Simulation summary

rev-vdW-DF2 on r2SCAN+rVV10 geometries gives isolated V atom on a suspended pristine GaSe monolayer (remark: the same calculation in r2SCAN+rVV10 missed its lab check; the highest hop lies on one face, not in the crossing) an energy at the penetration transition state, referenced to the free atom of -1.29 eV.

HSE06+rVV10 on r2SCAN+rVV10 geometries predicts that a single W adatom on free-standing pristine monolayer 1H-MoS2 under 2% biaxial tensile strain (remark: the same calculation in r2SCAN+rVV10 missed its lab check) has an energy at the penetration transition state, referenced to the free atom of -2.39 eV.

rev-vdW-DF2 on r2SCAN+rVV10 geometries predicts that single Na atom on free-standing monolayer 1H-MoTe2 with one Te of the top layer substituted by O (remark: the same calculation in r2SCAN+rVV10 missed its lab check; a lower path may be missing) has an energy at the penetration transition state, referenced to the free atom of 2.65 eV and a saddle-point energy for permeation through the sheet, relative to an adatom on the pristine sheet of 3.48 eV.

RPBE on r2SCAN+rVV10 geometries gives Ta adatom on free-standing single-layer 1T-PtSe2 with a V_Pt monovacancy (remark: the same calculation in r2SCAN+rVV10 missed its lab check; may not be converged; the atom pulls one of the sheet's from its place) an energy at the penetration transition state, referenced to the free atom of -7.30 eV.

HSE06-D3(BJ) on r2SCAN+rVV10 geometries predicts that one S atom on free-standing graphene with a single C vacancy (remark: r2SCAN+rVV10 missed the one such barrier measured; partly strain, at r2SCAN+rVV10's lattice constant) has an ETS for permeation (relative to the free atom) of -5.06 eV.

rev-vdW-DF2 on r2SCAN+rVV10 geometries predicts that one Cu atom on free-standing monolayer 1H-WSe2 with one Se vacancy in the upper face (remark: the same calculation in r2SCAN+rVV10 missed its lab check; the path crosses beside the opening) has an energy at the penetration transition state, referenced to the free atom of 0.82 eV and a saddle-point energy for permeation through the sheet, relative to an adatom on the pristine sheet of 1.81 eV.

HSE06+rVV10 on r2SCAN+rVV10 geometries gives Mn adatom on a free-standing 1T-ZrS2 monolayer containing a single top-layer S vacancy (remark: the same calculation in r2SCAN+rVV10 missed its lab check) an energy at the penetration transition state, referenced to the free atom of -0.42 eV and a saddle-point energy for permeation through the sheet, relative to an adatom on the pristine sheet of 1.91 eV.

RPBE on r2SCAN+rVV10 geometries gives one Cr atom on free-standing monolayer 1H-WS2 with two neighbouring empty S columns (remark: the same calculation in r2SCAN+rVV10 missed its lab check; a lower path may be missing) an energy at the penetration transition state, referenced to the free atom of -0.09 eV and a saddle-point energy for permeation through the sheet, relative to an adatom on the pristine sheet of 0.45 eV.

RPBE on r2SCAN+rVV10 geometries predicts that one tungsten atom on an unsupported, defect-free monolayer of 1T-TiS2 (remark: the same calculation in r2SCAN+rVV10 missed its lab check) has an energy at the penetration transition state, referenced to the free atom of -4.45 eV.

HSE06+rVV10 on r2SCAN+rVV10 geometries gives a single Nb atom on free-standing graphene with a mono-H-terminated divacancy (4 rim atoms, one H each) (remark: the same calculation in r2SCAN+rVV10 missed its lab check) an energy at the penetration transition state, referenced to the free atom of -1.74 eV and a saddle-point energy for permeation through the sheet, relative to an adatom on the pristine sheet of -0.54 eV.

r2SCAN+rVV10 predicts that one Ir atom on free-standing monolayer 1H-WS2 with two neighbouring S vacancies in the upper face (remark: this method missed its lab check; the highest hop lies on one face, not in the crossing) has an energy at the penetration transition state, referenced to the free atom of -1.71 eV, a transition-state energy for passing through the sheet, relative to bulk Ir of 5.87 eV and a saddle-point energy for permeation through the sheet, relative to an adatom on the pristine sheet of 1.10 eV.

r2SCAN+rVV10 gives one cesium atom on an unsupported, defect-free monolayer of 1T-HfS2 (remark: this method missed its lab check; may not be converged) an energy at the penetration transition state, referenced to the free atom of 5.71 eV and a transition-state energy for passing through the sheet, relative to bulk Cs of 6.49 eV.

rev-vdW-DF2 on r2SCAN+rVV10 geometries predicts that one magnesium atom on an unsupported, defect-free monolayer of 1T-SnS2 (remark: the same calculation in r2SCAN+rVV10 missed its lab check; may not be converged) has an energy at the penetration transition state, referenced to the free atom of 0.74 eV.

RPBE on r2SCAN+rVV10 geometries predicts that one Ir atom on substrate-free graphene with a V6 hole (one C6 ring removed) and one F attached to each of its 6 rim atoms (remark: the same calculation in r2SCAN+rVV10 missed its lab check; the highest hop lies on one face, not in the crossing) has an energy at the penetration transition state, referenced to the free atom of 0.21 eV and a saddle-point energy for permeation through the sheet, relative to an adatom on the pristine sheet of 0.86 eV.

HSE06+rVV10 on r2SCAN+rVV10 geometries predicts that one Zr atom on free-standing monolayer 1H-MoS2 with a vacancy of one Mo and all its six S neighbours (remark: the same calculation in r2SCAN+rVV10 missed its lab check; the saddle is unconfirmed; may not be converged; the empty opening is metastable) has an energy at the penetration transition state, referenced to the free atom of -8.36 eV and a saddle-point energy for permeation through the sheet, relative to an adatom on the pristine sheet of -5.23 eV.

rev-vdW-DF2 predicts that one Hf atom on free-standing monolayer 1H-NbS2 with one S vacancy in the upper face (remark: the same calculation in r2SCAN+rVV10 missed its lab check) has an energy at the penetration transition state, referenced to the free atom of -5.12 eV, a transition-state energy for passing through the sheet, relative to bulk Hf of 1.36 eV and a saddle-point energy for permeation through the sheet, relative to an adatom on the pristine sheet of 2.60 eV.

HSE06+rVV10 on r2SCAN+rVV10 geometries predicts that Cr adatom on a free-standing 1T-PtS2 monolayer containing a single top-layer S vacancy (remark: the same calculation in r2SCAN+rVV10 missed its lab check) has an energy at the penetration transition state, referenced to the free atom of -0.74 eV and a saddle-point energy for permeation through the sheet, relative to an adatom on the pristine sheet of 0.93 eV.

r2SCAN+rVV10 gives one Ir atom on free-standing monolayer 1H-MoS2 with two neighbouring S vacancies in the upper face (remark: this method missed its lab check; the highest hop lies on one face, not in the crossing) an energy at the penetration transition state, referenced to the free atom of -2.15 eV, a transition-state energy for passing through the sheet, relative to bulk Ir of 5.43 eV and a saddle-point energy for permeation through the sheet, relative to an adatom on the pristine sheet of 1.05 eV.

HSE06+rVV10 on r2SCAN+rVV10 geometries gives Ti adatom on a free-standing 1T-PtS2 monolayer containing a single top-layer S vacancy (remark: the same calculation in r2SCAN+rVV10 missed its lab check; the top is a crossing of two electronic states) an energy at the penetration transition state, referenced to the free atom of -3.44 eV.

rev-vdW-DF2 on r2SCAN+rVV10 geometries predicts that one chromium atom on an unsupported, defect-free monolayer of 1T-HfS2 (remark: the same calculation in r2SCAN+rVV10 missed its lab check; may not be converged) has an energy at the penetration transition state, referenced to the free atom of 0.12 eV.

r2SCAN+rVV10 gives one Al atom on free-standing monolayer 1T-PtSe2 with one Pt vacancy (remark: this method missed its lab check) an energy at the penetration transition state, referenced to the free atom of -2.40 eV, a transition-state energy for passing through the sheet, relative to bulk Al of 1.33 eV and a saddle-point energy for permeation through the sheet, relative to an adatom on the pristine sheet of -0.47 eV.

r2SCAN+rVV10 predicts that one Hf atom on suspended single-layer 1T-PtS2 with a closest-spaced pair of V_S, one per face (remark: this method missed its lab check; may not be converged; the empty opening is metastable) has an energy at the penetration transition state, referenced to the free atom of -7.93 eV, a transition-state energy for passing through the sheet, relative to bulk Hf of -1.24 eV and a saddle-point energy for permeation through the sheet, relative to an adatom on the pristine sheet of -2.10 eV.

HSE06+rVV10 on r2SCAN+rVV10 geometries gives single Ti atom on free-standing monolayer 1H-WSe2 with one Se of the top layer substituted by O (remark: the same calculation in r2SCAN+rVV10 missed its lab check) an energy at the penetration transition state, referenced to the free atom of -0.51 eV and a saddle-point energy for permeation through the sheet, relative to an adatom on the pristine sheet of 0.85 eV.

HSE06+rVV10 on r2SCAN+rVV10 geometries predicts that isolated Rh atom on substrate-free single-layer h-BN with a 21.8° misorientation tilt boundary of pentagons and heptagons having homonuclear N-N bonds (remark: the same calculation in r2SCAN+rVV10 missed its lab check; the highest hop lies on one face, not in the crossing) has an energy at the penetration transition state, referenced to the free atom of 0.55 eV and a saddle-point energy for permeation through the sheet, relative to an adatom on the pristine sheet of 1.50 eV.

r2SCAN+rVV10 predicts that Cd on free-standing graphene with a quadruple vacancy formed by removing one C and its three nearest neighbours (remark: this method missed its lab check; the saddle is unconfirmed) has an energy at the penetration transition state, referenced to the free atom of 1.02 eV, a transition-state energy for passing through the sheet, relative to bulk Cd of 2.34 eV and a saddle-point energy for permeation through the sheet, relative to an adatom on the pristine sheet of 1.19 eV.

r2SCAN+rVV10 gives a single Mo adatom on free-standing pristine monolayer 1H-WSe2 under 4% biaxial tensile strain (remark: this method missed its lab check; may not be converged) an energy at the penetration transition state, referenced to the free atom of -0.52 eV and a transition-state energy for passing through the sheet, relative to bulk Mo of 5.47 eV.

r2SCAN+rVV10 gives one W atom on free-standing pristine monolayer h-BN, at 2% biaxial tension (remark: this method missed its lab check; the top is a crossing of two electronic states) an energy at the penetration transition state, referenced to the free atom of 3.74 eV and a transition-state energy for passing through the sheet, relative to bulk W of 12.10 eV.

r2SCAN+rVV10 gives one palladium atom on an unsupported, defect-free monolayer of 1T-ZrS2 (remark: this method missed its lab check; may not be converged) an energy at the penetration transition state, referenced to the free atom of -1.23 eV and a transition-state energy for passing through the sheet, relative to bulk Pd of 3.21 eV.